According to r2SCAN, tungsten vanadium carbide (WV2C) (Cmcm) (uniaxial strain ∥ [100]: +3%) has a lattice constant a of 3.115 Å, a lattice constant b of 8.600 Å, a lattice constant c of 6.828 Å, a density of 10.81 g/cm³, a mean distance to the nearest neighbour of 2.232 Å and a shortest distance from V to its first shell of neighbours of 2.171 Å.